SevenNet-0 (machine-learned potential) gives GaFe (Pm-3m, #221) a longitudinal wave velocity of the polycrystalline aggregate of 4.384 km s⁻¹, an isotropic aggregate VS of 2.113 km s⁻¹ and a Debye temperature from elastic constants of 306.6 K.

LAK predicts that Zr4C3P (Pm-3m, #221) has an E_form of -0.88 eV/atom.

r2SCAN gives ScPd2Cu (P4/mmm) a ρλ perpendicular to the c-axis of 45.70 10⁻¹⁶ Ω m² and a ρ × λ parallel to the c axis of 34.93 10⁻¹⁶ Ω m².

HSE06 gives Ba2AlTaO6 (Fm-3m) a theoretical smallest direct gap of 5.175 eV.

MS-PBEl predicts that PtRu3Zr2Si3 (Amm2, #38) has a DOS near EF (about ±0.2 eV) of 0.573 states/eV per atom.

PBEsol gives Ni7Ge (Fm-3m, #225) (biaxial ε∥ = +2.4%, (001) plane) a DOS near EF (about ±0.2 eV) of 1.327 states/eV per atom, a spin polarisation near the Fermi level of -62.20 %, a maximum spin magnetic moment on a single atom of 0.568 μ_B, an E_strain of 8.210 meV/atom and a ⟨σ∥⟩ (tension positive) of 4.775 GPa.

PBEsol+D3(BJ)+SOC gives Al3InP2Sb2 (R3m, #160) (+1.5% biaxial strain in (0001), no Poisson relaxation) a theoretical smallest direct gap of 0.262 eV.

PET-OMat-S (machine-learned potential) predicts that PdPt5Ag2 (Immm) (+1.6% uniaxial strain along [001]) has an E_strain of 1.301 meV/atom and a σ (uniaxial, tension positive) of 1.590 GPa.

HSE12 gives Ru3Al2Si (P4/mmm) a mean atomic volume of 12.7 Å³ per atom.

r2SCAN predicts that vacancy-ordered double perovskite cesium titanium bromide has a lowest zone-center optical phonon frequency (negative if imaginary) of 39.48 1/cm, a lattice thermal conductivity at 300 K, averaged over x, y and z of 0.411 W/(m K) and an average κL at 300 K (isotopically pure) of 0.418 W/(m K).

PET-OMat-S (machine-learned potential) predicts that Ca4Zn2NiRu3 (Cm) has an E_form of -0.08 eV/atom.

PBEsol+DMFT gives NbTaSi (Fmmm, #69) a largest screened d-shell local moment in the paramagnetic phase of 0.060 μ_B, a max. instantaneous d moment of 1.726 μ_B and a m*/m_band of 1.053.

r2SCAN predicts that γ′-GaNi3 has a DOS near EF (about ±0.2 eV) of 0.576 states/eV per atom, a mean magnitude of the group velocity on the Fermi surface of 3.070 10⁵ m/s, a spin polarisation near the Fermi level of -61.19 % and a maximum spin magnetic moment on a single atom of 0.359 μ_B.

PBEsol predicts that Na4H4TeS3 (Cm) has a theoretical band gap Eg of 0.64 eV.

rVV10 gives Y2Cl2I3Br (P1) (on the lattice of Sc2Cl2I3Br) (remark: without LO-TO splitting) a highest Γ-point phonon frequency of 259 1/cm.

LDA predicts that Co4NbTa3Ge4 (P-43m, #215) has a mean atomic volume of 14.6 Å³ per atom.

HSE06+BSE gives wurtzite boron nitride a lowest direct exciton binding energy of 0.585 eV, a photon energy of the first optically allowed exciton resonance of 9.456 eV and a n_BSE(589 nm) of 2.193. In experiments on BN (hBN, P63/mmc), the exciton binding energy is 149 meV, or 0.149 eV (single crystal, optical absorption and cathodoluminescence). In experiments on BN (zincblende, F-43m), the refractive index is 2.1.

HSE12+SOC gives Ga2ZnAuLa (I-4m2, #119) a theoretical band gap Eg of 0.00 eV.

PBEsol gives LuK3Br6 (R3, #146) a bulk modulus K of 14 GPa.

SevenNet-0 (machine-learned potential) predicts that TlNa2KBrCl3 (Pm, #6) (remark: without LO-TO splitting) has a highest Γ-point phonon frequency of 154 1/cm.

mBEEF predicts that Mo3Rh2Co (P-6m2) (at 4 GPa) has a DOS near EF (about ±0.2 eV) of 0.916 states/eV per atom, a spin polarisation near the Fermi level of -7.57 % and a maximum spin magnetic moment on a single atom of 1.046 μ_B.

AM05 gives Pd2HfMg (Fm-3m, #225) a theoretical band gap Eg of 0.00 eV.

PBEsol gives HfSrSi2O7 (Cmcm, #63) (remark: doubtful) a directionally averaged hole effective mass (harmonic mean) of 3.971 m₀.

AM05 predicts that NiCu5Pt2 (I4/mmm, #139) (biaxial ε∥ = +1%, (100) plane) (remark: doubtful: the average over energy may be far from the value at the Fermi level itself, and can even change the other way) has a DOS near EF (about ±0.2 eV) of 0.762 states/eV per atom.

r2SCAN predicts that rock-salt lanthanum monoxide (biaxial ε∥ = -1.5%, (001) plane) has a volumetric mass density of 7.706 g/cm3, an average nearest-neighbor distance of 2.536 Å, a minimum first-shell coordination distance d_min of O of 2.536 Å, a maximum distance from O to its first-shell neighbors of 2.596 Å and a perpendicular strain ε⊥ along the (001) normal of 0.827 %.

PET-OMat-S (machine-learned potential) predicts that In4AlN5 (R3m) (-3% uniaxial strain along [1-100]) has a lowest zone-center optical phonon frequency (negative if imaginary) of 52.80 1/cm.

PBEsol gives Ga3In2P4Sb (Cm, #8) an E_form of -0.25 eV/atom.

HSE06 gives lithium aluminum telluride (P3m1, #156) a cell parameter a of 4.047 Å, a lattice parameter c of 7.400 Å, a volumetric mass density of 4.573 g/cm3, an average nearest-neighbor distance of 2.756 Å and an average distance from Li to its 4 nearest neighbors of 2.792 Å.

PBEsol predicts that Zr4B2SnGe (P-6m2) has a lowest zone-center optical phonon frequency (negative if imaginary) of 71.46 1/cm.

PBEsol+D3 gives KGeAs (P3m1) a bulk modulus K of 36 GPa.

r²SCAN+D3(BJ) gives barium hexafluorotitanate (R-3m, #166) a mean atomic volume of 14.1 Å³ per atom.

AK13 predicts that PbB2SiO6 (R-3, #148) (in the PbB2GeO6 lattice) has a relative permittivity εr (electronic contribution, averaged over directions) of 3.387, a mean long-wavelength refractive index of 1.840 and a linear birefringence (e-ray index minus o-ray index) of -0.063.